We ran HSE06 on r2SCAN+rVV10 geometries on Pca2₁ ZrO₂ with 3.12% La on cation sites and 1.56% F on anion sites (cell relaxed to zero stress, single Zr₃₁LaO₆₃F SQS, all units switched together via the tetragonal structure) and found that its calculated bandgap energy (at the transition state) is 5.79 eV.

We ran ωB97M-V/SMD//B3LYP-D4 on the first intermediate in the aqueous cleavage of the Si-N bond of SiF3-NHSiH3 (a cluster model of silicon nitride) by HF with acetic acid (3 further explicit waters, etchant at 1 mol/L, its parts already together, associative path; at this point: adduct) and found that its bond order (Wiberg) of the Si–N linkage to the departing fragment is 0.79, its q_IAO(central Si) is 1.99 e and its IAO partial charge of the leaving nitrogen atom is -1.20 e.

We ran ωB97X-D3(BJ) on the gas-phase reaction HfCpCl3 + Si(NH2)4 → Hf(NH2)Cl3 + Si(NH2)3(cyclo[CHCHCHCHCH]) (second reactant: a molecular model of an amino group; surface modeled: silicon nitride) (remark: another of the model's groups binds in the highest saddle, which may lie too low) and found that its molar entropy of the transition structure for elementary step 2 of 2 on the singlet PES relative to the separated reactants (298 K, 1 bar) is -190.6 J/(mol K) and its ZPE(TS) − ΣZPE(separated reactants) for step 2 of 2 on the singlet path is 0.4 kJ mol⁻¹.

When an O atom (of a hydroxyl; neighbours Zn at 1.95 Å (which has 4 O), Zn at 2.03 Å (4 O), In at 2.18 Å (5 O); H at 0.969 Å; 0.97 Å from the defect) at interstitial H (charge -1; as a hydroxyl; nearest metals Zn at 2.3 Å, Zn at 2.5 Å, In at 2.5 Å, In at 2.8 Å and Ga at 3.0 Å) in amorphous phase of In-Ga-Zn-O with 3:1:1 cation stoichiometry is calculated with LAK ΔSCF on r2SCAN geometries (remark: a learned potential made the glass; metals trap two of the electrons, and in HSE06 such forms are almost never as stable as charge +1; includes a lasting rearrangement of the glass; without the cell's charged background, about 0.2 eV higher per unit of positive charge), the core-electron binding energy shift ΔCEBE of O 1s from the O mean in the defect-free film is 1.85 eV.

We ran LAK + Boltzmann transport with a constant mean free path on orthorhombic In₃Pd₅ (Pbam) (geometry optimized at the r²SCAN level, axis convention c < a < b) (remark: the same calculation in r2SCAN missed its lab check; the mean Hall coefficient's sign depends on the scattering that is assumed) and found that its ordinary RH at 295 K (H ∥ a, low-field limit, negative if electron-like) is -1.53 ×10⁻¹⁰ m³/C, its ordinary Hall coefficient for B ∥ b and ωcτ ≪ 1 at 295 K (RH < 0 for electrons) is -3.77 ×10⁻¹⁰ m³/C, its normal Hall coefficient at 295 K in a weak magnetic field parallel to c (negative for n-type conduction) is -0.487 ×10⁻¹⁰ m³/C and its direction-averaged ordinary low-field Hall coefficient RH at 295 K (negative for electrons) is -1.93 ×10⁻¹⁰ m³/C.

When a Ga atom (bonded to 4 O; 3.96 Å from the defect) at interstitial H (charge -1; as a hydroxyl; nearest metals Zn at 2.4 Å, Zn at 2.4 Å, Ga at 2.6 Å, In at 2.9 Å and In at 3.5 Å) in low-density amorphous structure of InGaZnO₄ at 5.24 grams per cubic centimetre is calculated with HSE06 on r2SCAN geometries (remark: such values missed their lab check; a learned potential made the glass; it may ionize in a larger cell; metals trap two of the electrons, and in HSE06 such forms are almost never as stable as charge +1), the C_Q(⁷¹Ga) is -14.0 MHz.

We ran rev-vdW-DF2//r2SCAN+rVV10 on tricarbonyl(trimethylenemethane)ruthenium adsorbed on a full inhibitor layer of pentanenitrile (bound by BuCN → C5H8N* + ½ H2; 2.5 per nm²), less one molecule per cell, on bare Ru(0001) (1.57 nm² cell) (remark: not checked against measurements) and found that its molecular ΔE_ads (negative for binding) is -2.82 eV.

We ran GGA-PBEsol on polar orthorhombic (Pca21) ZrO2 with Ge on 6.25% of the cation sites ((001) film at -1% biaxial strain, one quasi-random Zr30Ge2O64 cell, uniform polarization reversal with oxygen crossing the cation planes, through Pbcm) (remark: the same calculation in r2SCAN+rVV10 missed its lab check; real films switch at far lower fields) and found that its intrinsic coercive field from the maximum slope of the switching path, forward is 15.6 MV/cm and its intrinsic switching field from the maximum slope of the energy path, backward is 15.7 MV/cm.

When Pt(CH₂)* dissociation into Pt* and CH₂* on Si-terminated PtSi(011) (b < a < c setting) is calculated with rev-vdW-DF2 (remark: this method missed its lab check; the saddle has no imaginary mode on a rigid slab), the activation energy from the adsorbed reactant is 0.51 eV.

When SiClCH3(a) → CH3(a) + SiCl(a) on the nickel (111) surface is calculated with harmonic transition-state theory on optB88-vdW//rev-vdW-DF2 (remark: the same calculation in rev-vdW-DF2 missed its lab check on barriers), the base-10 logarithm of the forward reaction rate constant in s⁻¹ at 200 °C is 3.5, the base-10 logarithm of the forward reaction rate constant in s⁻¹ at 300 °C is 5.0, the base-10 logarithm of the forward reaction rate constant in s⁻¹ at 400 °C is 6.1 and the common logarithm of the rate constant of the back reaction in s⁻¹ per site, at 300 °C and unit coverages is 6.9.

When copper diffusing by the vacancy mechanism in tetragonal titanium trialuminide (I4/mmm) (replacing aluminum, with an aluminum-site vacancy as its partner) is calculated with RPBE on r2SCAN geometries (remark: not checked against measurements; activation energies built on it missed their lab check), the Em in the (001) plane is 1.19 eV, the upper bound on the barrier to 3D long-range migration, Em is 1.64 eV and the highest saddle-point energy for solute jumps, relative to the most stable solute–vacancy pair is 1.19 eV.

When initially bare Al(110), after adsorbing 17.8 Cl per nm² (0.90 nm² cell) is calculated with r2SCAN+rVV10 (remark: a rebuilt layer, which a real surface needn't reach), the average Bader charge on added Cl atoms coordinated to 1 Al is -0.81 e and the mean Cl-Al bond distance for added Cl coordinated to 1 Al is 2.080 angstrom.

We ran DD-r2SCAN on Ag on Ga's site in β-Ga2O3 (C2/m) (on the Ga site with 6 O neighbours at a mean 2.00 Å, net spin 1 μB at charge -1 and 0 μB at charge -2) (remark: the host also self-traps holes; such barriers missed their lab check, and real ones can be far lower) and found that its non-radiative hole-capture barrier by Marcus theory, starting from charge state -2 is 1.41 eV.

We ran r2SCAN+rVV10 on C on As's site in free-standing monolayer arsenene (buckled honeycomb) and found that its stable defect charge q (EF = midgap) is 0.00 e.

When boron interstitial migration in tetragonal hafnium silicate (I4₁/amd) (path: the lowest for long-range travel along one line, charge -1) is calculated with HSE06 (remark: a rival form or path lies close; not checked against measurements), the lowest principal component of the activation elastic dipole tensor, transition state minus the orientation average of the ground state (positive if the crystal expands) is -23.3 eV, the middle eigenvalue of ΔP = P_saddle − ⟨P_ground state⟩, with ⟨ ⟩ the average over orientations (positive for lattice expansion) is -10.1 eV and the maximum eigenvalue of the elastic dipole difference P_saddle − ⟨Pgs⟩, with ⟨ ⟩ the average over orientations (positive = expansive) is 0.3 eV.

We ran transition-state theory on optB88-vdW//r2SCAN+rVV10 on the reaction [C4H9O3P]H* + HfCl4 → [C4H9O3P]HfCl3* + HCl at a full inhibitor layer of butylphosphonic acid (bound by BuPO3H2 + OH* → PC4H10O3* + H2O; 3.4 per nm²) on amorphous MoO₃ with 4.1 × 10¹⁴ OH/cm² (model of Mo native oxide) (10 Pa gas pressure, 1.46 nm² cell) (remark: not checked against measurements; from a constrained structure, not a true saddle; one patch of a glass that a learned potential made; with estimated vibrations) and found that its log10 of the reactive uptake coefficient at 250 °C is 0.0.